DFT results

We ran r2SCAN meta-GGA on the (42-3) surface of Mg2HgZn2Se5 (C2) and found that its surface energy is 0.42 J/m².

We ran r2SCAN meta-GGA on the (100) surface of Pr2PdGa7 (P-4m2) and found that its surface energy is 0.97 J/m².

When the rhombohedral Bi2Se2Te(11-20) surface (R3m, no. 160) is calculated with r2SCAN+rVV10, the surface energy is 0.57 J/m².

When the (130) surface of LiScW2O8 (C2/c) is calculated with r2SCAN+rVV10, the surface energy is 0.95 J/m².

When the rhombohedral scandium tantalum nitride ScTaN2(10-14) surface (R-3m, no. 166) is calculated with r2SCAN meta-GGA, the surface energy is 1.48 J/m².

When the cubic barium thorium oxide Ba6ThO8(1 1 1) surface (Fm-3m, no. 225) is calculated with r2SCAN meta-GGA, the surface energy is 0.68 J/m².

We ran r2SCAN+rVV10 on the (100) surface of C2F6 (C2/m) and found that its surface energy is 0.10 J/m².

We ran r2SCAN meta-GGA on the antiperovskite AlNSc3(3 1 0) surface and found that its surface energy is 1.85 J/m².

When the tetragonal O6TeTm2(1 0 0) surface (P4_2/mnm, no. 136) is calculated with r2SCAN meta-GGA, the surface energy is 1.41 J/m².

We ran r2SCAN meta-GGA on the (0 0 1) facet of orthorhombic Y2Pt intermetallic (Pnma, no. 62) and found that its surface energy is 1.03 J/m².

We ran r2SCAN meta-GGA on the tetragonal strontium palladium arsenide SrPd2As2(1 0 3) surface (I4/mmm, no. 139) and found that its surface energy is 0.62 J/m².

We ran r2SCAN meta-GGA on the (0001) surface of Sc4In2O9 (P-3c1) and found that its surface energy is 1.54 J/m².